{"compound": "cubic yttrium oxide", "space_group": "Ia-3, #206", "system": "germanium-on-yttrium substitution, on the Y site with 6 O neighbours at a mean 2.28 Å, net spin 0 μB at charge -1 and 1 μB at charge -2, in a metastable form at charge -1", "method": "HISS", "remark": "one vibration describes it poorly; from an extrapolated curve; such values missed their lab check", "Huang Rhys factor (charge -2, from the geometry of charge -1)": 73}
{"compound": "4H-silicon carbide", "space_group": "P6_3mc, #186", "system": "carbon-on-silicon antisite defect adjacent to a magnesium-on-silicon substitution, 4H polytype, charge -1, spin 1/2, on the quasi-cubic site of Si and the quasi-cubic site of Si, about C1 symmetry", "method": "PBEsol on HSE06 geometries", "net spin on all the C atoms [electrons]": 0.88, "net spin on all the Mg atoms [electrons]": 0.05, "net spin on all the Si atoms [electrons]": 0.06}
{"compound": "OH-terminated α-cristobalite SiO2(101) with 4.9 single Si-OH groups per nm²", "system": "band of the Mo-O stretch of O bonded to Mo (one mode per cell) at the reacting site after the step O-MoOCl3* + H2S → O-MoOCl2(SH)* + HCl (earlier: MoOCl4 binds at O-H and loses Cl as HCl), 1.6 nm² cell", "method": "PBEsol", "remark": "not checked against measurements; the product may have lower forms", "infrared intensity (per cell, field normal to the surface) [km/mol]": 3.9}
{"compound": "pristine Mo(110)", "system": "band of the umbrella of CH3 bonded to three Mo (mixed with the antisymmetric deformation of CH3 bonded to three Mo; one mode per cell) at the reacting site after the step NMe2* → NMe* + CH3* (earlier: NMe2 is adsorbed alone), 1.1 nm² cell", "method": "rev-vdW-DF2", "remark": "not checked against measurements; the product may have lower forms", "infrared intensity (per cell, field normal to the surface) [km/mol]": 14}
{"compound": "amorphous In-Zn mixed oxide with a molar In-to-Zn ratio of 1:2", "system": "O atom (bonded to 3 Zn; 2.51 Å from the defect) at an O vacancy (charge +2; the missing O was bonded to 3 Zn; nearest metals Zn at 2.1 Å, Zn at 2.2 Å, Zn at 2.8 Å, Zn at 2.8 Å and Zn at 3.2 Å)", "method": "LAK on r2SCAN geometries", "remark": "such values missed their lab check; a learned potential made the glass", "quadrupole coupling C_Q of ¹⁷O [MHz]": 3.78}
{"compound": "HfZrO4", "space_group": "Pc", "system": "N on O's site next to N on O's site, polar orthorhombic phase, Hf and Zr in alternate (001) planes, charge +3, spin 1/2, on the O site with 2 Hf and 1 Zr at a mean 2.11 Å and the O site with 2 Hf and 2 Zr at a mean 2.19 Å, about C1 symmetry, nucleus: O with 2 Hf at 2.04 to 2.15 Å and 1 Zr at 2.18 Å, 2.61 Å from the atom with the most spin", "method": "HSE06", "net p spin on the atom (in its PAW sphere) [electrons]": 0.019}
{"compound": "Si(100)-(2×1):Cl with one Cl per dimer atom", "system": "etch step Cl2(g) → Cl (held as an anion, near the surface but with no covalent bond to it) + Cl (on the site's own Si and its neighbour Si), with the surface's Si-Si parted (the first reaction of Cl2 near the Si-Ge back bond of (*Ge)(*Si)(*SiCl)SiCl; Ge in place of one of the site's Si neighbours), 1.18 nm² cell", "method": "transition-state theory on rev-vdW-DF2//r2SCAN+rVV10", "remark": "r2SCAN+rVV10 missed its lab check on barriers; another bond may react more easily", "log10 of the rate of crossing the barrier in s⁻¹ (from the gas at 1 Torr, per free site, 25 °C)": -4.0, "log10 of the rate of crossing the barrier in s⁻¹ (from the gas at 1 Torr, per free site, 250 °C)": -1.2, "log10 of the rate of crossing the barrier in s⁻¹ (from the gas at 1 Torr, per free site, 600 °C)": 0.4, "log10 of the rate constant of crossing the barrier in s⁻¹ (from the adsorbed state, 25 °C)": 3.0, "log10 of the rate constant of crossing the barrier in s⁻¹ (from the adsorbed state, 250 °C)": 6.8}
{"compound": "bare bixbyite In2O3(111)", "system": "ligand transfer O* + NbF5 → O-NbF4* + F*, which hands F to a top In atom (originally bonded to 5 O), 1.78 nm² cell", "method": "rev-vdW-DF2//r2SCAN+rVV10", "remark": "not checked against measurements; a halogen has also taken the site of a surface O; includes a rearrangement of the surface", "reaction energy (from the separated reactants to the product) [eV]": -1.55}
{"compound": "the reaction CCHCCH(O)CH2CH2CC* → CCCH2CH2CH(C)O* + CHC* on Ir(100)", "method": "rev-vdW-DF2", "C-C distance in the transition state (breaking bond) [Å]": 2.08, "magnitude of the transition state's imaginary frequency (rigid slab) [cm-1]": 390, "net Bader charge on the adsorbate in the transition state [e]": -1.42, "zero-point correction to the forward barrier [eV]": -0.10}
{"compound": "Si0.5Ge0.5(100) fully covered by OH–Si–Ge–H dimers, with the adsorbates on alternating sides of the row", "system": "etch step (*GeH)(*Si)2Si(OH) + H2O(g) + H2O(g) → (*Si)2Si(OH)2 + *GeH2 + H2O(g) (H2O breaking the Si-Ge dimer bond, with a second H2O as the proton's relay), at the Si that starts bonded to O at 1.66, Si at 2.35, Si at 2.36 and Ge at 2.47 Å, whose 2.47 Å bond breaks, 1.22 nm² cell", "method": "RPBE//r2SCAN+rVV10", "remark": "r2SCAN+rVV10 missed its lab check on barriers; one random arrangement of the alloy", "activation barrier (from the adsorbed state) [eV]": 1.41, "transition-state energy (relative to the separated reactants) [eV]": 0.85, "reverse barrier (from the adsorbed products) [eV]": 1.24}
{"compound": "[WF2(OH)4]2- in aqueous media", "system": "octahedral, triplet", "method": "ωB97M-V/SMD//B3LYP-D4 with 12 explicit outer waters", "total intrinsic atomic orbital charge on the outer waters [e]": -0.63}
{"compound": "gas-phase ligand exchange via proton transfer NbBr5 + (CH3)3CNH2 → Nb((CH3)3CNH)Br4 + HBr", "method": "ωB97X-D3(BJ)", "activation entropy at 298 K and 1 bar (from separated reactants, singlet path) [J/(mol K)]": -182.0, "zero-point contribution to the activation enthalpy (from separated reactants, singlet path) [kJ/mol]": -11.3}